Calculated properties

HSE06 (relaxed in HSE06) run on O vacancy in amorphous In–Ga–O with a cation ratio In:Ga of 1:5 (remark: a learned potential made the glass; not checked against measurements; only 16 of 32 sites gave a value; in r2SCAN it would probably ionise first at most sites; a larger cell would probably lower r2SCAN's barrier at most sites) finished: standard deviation among sites of the lowest single-hop migration barrier of the vacancy, charge state 0 = 0.61 eV
HSE06 (relaxed in HSE06) run on F interstitial in amorphous In-Ga-O (In:Ga = 1:2) (remark: a learned potential made the glass; not checked against measurements; a lower hop is often missed; one hop doesn't show how mobile it is) finished: σ over sites of the minimum single-hop migration barrier, F at q = -1 = 0.40 eV
DD-PBE0 run on oxygen vacancy in amorphous In–Ga–Mg–O (In:Ga:Mg = 1:1:1) (remark: a learned potential made the glass; not checked against measurements; in r2SCAN it would probably ionise first at most sites; a larger cell would probably lower r2SCAN's barrier at most sites) finished: standard deviation among sites of the lowest single-hop migration barrier of the vacancy, charge state 0 = 0.43 eV
HSE06 run on an O vacancy holding one H in amorphous SnO2 (remark: a learned potential made the glass; not checked against measurements; in r2SCAN it would probably ionise first at some sites) finished: σ(Em,min) over sites, metal-bound H → OH, q = +1 = 0.50 eV, spread (1σ) over sites in the smallest single-hop diffusion barrier of H among the cations, charge state +1 = 0.81 eV